Calculated properties

O vacancy with 2 N in place of 2 O beside it near the interface of orthorhombic Hf0.5Zr0.5O2(100) on amorphous SiO2, d = 0.3 Å from interface 1, in the o-Hf0.5Zr0.5O2 region
functional: HSE06
remark: one site in one model; the defect moves or rebonds away from this site; includes a wider rearrangement of the stack; this method missed its lab check
E(+5/+3) − Ev, orthorhombic Hf0.5Zr0.5O2: 1.70 eV
E(+3/0) − Ev, orthorhombic Hf0.5Zr0.5O2: 1.84 eV
E(0/-2) − Ev, orthorhombic Hf0.5Zr0.5O2: 5.25 eV

H atom in an interstitial position near the boundary between orthorhombic Hf0.5Zr0.5O2(100) and amorphous Al2O3, distance to interface 1 = 3.5 Å, in a-Al2O3, CN(O) = 1 at q = +1, CN(Al) = 2 at q = -1
functional: r²SCAN
remark: one site in one model; one charge is only metastable; its depth differs with its charge; the same calculation in HSE06 missed its lab check
E(+1/0) − Ev, orthorhombic Hf0.5Zr0.5O2: 4.79 eV